| crystal | space group | case | method | remark | result |
|---|---|---|---|---|---|
| gaseous TeCl4 | - | name: tellurium tetrachloride | ωB97X-D3(BJ) | - | zero-point vibrational energy (ZPVE) 0.136 eV; min. harmonic vib. freq. 84 cm^-1; highest harmonic frequency ω_max 416 cm^-1 |
| F₂ on a Si(100)-(2×1) slab whose dimers each hold one NH₂ and one H, with all NH₂ on the same side of the row | - | coverage 0.85 per nm², reacted: split into 2 × F (on Si), 1 F-F bond opened | r2SCAN+rVV10 | not checked against measurements | reaction energy for chemisorption from the gas, with reaction at the surface (negative = exothermic) -8.27 eV |
| InGaZnO₄ with an amorphous structure | - | Zn atom (bonded to 3 O; 3.16 Å from the defect) at an O vacancy holding one H (charge -1; as H on metal; the missing O was bonded to 3 In and 1 Zn; nearest metals Zn at 1.5 Å, Zn at 1.7 Å, Zn at 1.8 Å, Zn at 2.4 Å and Zn at 3.2 Å) | DFT (r2SCAN) | not checked against measurements; a learned potential made the glass; metals trap two of the electrons, and in HSE06 such forms are almost never as stable as charge +1; includes a lasting rearrangement of the glass; without the cell's charged background, about 0.2 eV higher per unit of positive charge; with the core hole its sign may differ | ΔEB(Zn 1s, initial state) with respect to the pristine-film Zn average 0.98 eV; ΔEB(Zn 1s, initial state) with respect to the same site in the defect-free cell 0.08 eV |
| bixbyite In2O3 | Ia-3 | interstitial O, net spin 1 μB at charge +1 and 0 μB at charge 0 | HISS | this method missed its lab check | E(+/0) - E_VBM 1.45 eV; donor ionization energy (+/0) 2.10 eV |